Calculated properties

AlSi<sub>6</sub>As in P3m1, trigonal by Boltzmann transport with scattering in proportion to the density of states (r2SCAN's bands fitted to HSE06's, with spin-orbit coupling) -> undoped Seebeck coefficient at 300 K (scattering rate proportional to the DOS) -146 uV/K, thermoelectric power for 10²⁰ electrons/cm³ at 300 K assuming a relaxation time inversely proportional to the density of states -122 uV/K, thermopower at p = 10²⁰ cm⁻³ and T = 300 K with a scattering rate proportional to the density of states 88 uV/K
wurtzite SiC by G0W0 from r2SCAN, with spin-orbit coupling where it matters, averaged at 300 K, over all directions -> G₀W₀ mean hole effective mass m<sub>h</sub>* 1.18 m_e; vs experimental value: SiC (α, P63mc): hole mass = 1 m_e (weighted average)
Tl2Ga3Al3Te10 in R32, temperature: 300 by Boltzmann equation in r2SCAN -> orientation-averaged phonon thermal conductivity at 300 K from r²SCAN Boltzmann transport calculations 0.46 W m⁻¹ K⁻¹, r2SCAN BTE phonon thermal conductivity κ<sub>ph</sub> in the direction of poorest heat conduction at 300 K 0.38 W m⁻¹ K⁻¹, κ<sub>L</sub>,max/κ<sub>L</sub>,min at 300 K (r2SCAN, BTE) 1.62, average frequency-normalised phonon broadening at 300 K at the r2SCAN level 2.1 %, r2SCAN coherence fraction κ<sub>C</sub>/(κ<sub>P</sub> + κ<sub>C</sub>) at 300 K 24 %
CdSb<sub>2</sub> in Pna2<sub>1</sub>, orthorhombic, temperature: 900, bands: hse06, carriers: electrons, doping: 19 by AMSET without the carriers' screening of phonons (r2SCAN's bands fitted to HSE06's, with spin-orbit coupling) -> inverse electron lifetime due to polar phonons in the impurity-free crystal at 900 K 36.7 per ps, n-type Seebeck coefficient S (10¹⁹ cm⁻³, 900 K, AMSET) -343 uV/K
BaMnAlF<sub>7</sub> in C2/c, monoclinic by r2SCAN+U, with HSE06's ε∞ -> wavenumber of the highest vibrational mode at the Brillouin zone center with TO–LO splitting 691 cm^-1, reciprocal effective permittivity for polarons (1/ε∞ − 1/ε0) 0.361
MgPo in Fm-3m by DFT (r2SCAN) -> ρ<sub>calc</sub> 6.71 g/cm^3, decomposition energy ΔE<sub>d</sub> (compound minus competing phases) 72 meV atom⁻¹, cohesive energy 2.64 eV per atom; vs experimental value: MgPo (NiAs type, P63/mmc): density = 6.7 g/cm³ (calculated from lattice parameters)
Sr<sub>4</sub>Re<sub>6</sub>O<sub>19</sub> in P-3m1, trigonal by DFT (r2SCAN) (remark: the magnetic order is undecided) -> largest atomic magnetic moment 1.17 μB, magnetization 0.25 T, absolute spin polarisation at the Fermi level 99 %
VCoGa<sub>2</sub> in Pnma, orthorhombic by DFT (r2SCAN) -> V/N 13.9 Å³/atom
corundum-type Mg<sub>4</sub>Ta<sub>2</sub>O<sub>9</sub> in P-3c1, trigonal by DFT (r2SCAN) -> BTE-calculated LTC along the a axis at 300 K using r2SCAN 7.54 W m⁻¹ K⁻¹, lattice thermal conductivity along the b axis at 300 K (BTE, r2SCAN) 7.54 W m⁻¹ K⁻¹, r2SCAN BTE lattice thermal conductivity along c at 300 K 8.45 W m⁻¹ K⁻¹, phonon mean-free-path at a normalised accumulated thermal conductivity of 0.5 at 300 K (Peierls–Boltzmann equation, r²SCAN) 70.0 nm, lattice contribution to the thermal conductivity at 300 K (directional average, single isotope per element, r2SCAN + BTE) 7.92 W m⁻¹ K⁻¹, four-phonon contribution to the total scattering rate of heat-carrying phonons at 300 K (BTE, r2SCAN) 3.6 %
CsB<sub>6</sub>As<sub>5</sub> in C2/m, monoclinic, temperature: 300 by hybrid DFT (HSE06) -> four-phonon scattering rate normalized to the total rate for heat-carrying phonons at 300 K (BTE at the HSE06 level) 2.0 %, MFP below which phonons contribute 50% of κ<sub>lat</sub> at 300 K (HSE06, BTE) 19.2 nm
Al<sub>5</sub>O<sub>3</sub>(PO<sub>4</sub>)<sub>3</sub> in C2, monoclinic by DFT (r2SCAN) -> net spin moment 0.00 Bohr magnetons per atom
RbTaTeO<sub>6</sub> in Imma, orthorhombic by DFT (r2SCAN) -> net spin moment 0.00 Bohr magnetons per atom